{"compound": "Cs2LiNaTe2", "space_group": "P-4m2, #115", "method": "r²SCAN", "mean atomic volume [A^3/atom]": 38.4}
{"compound": "CCuNSe", "space_group": "P63mc, #186", "system": "with the lattice vectors of CuCNS", "method": "M08-HX", "computed E_gap [eV]": 5.13}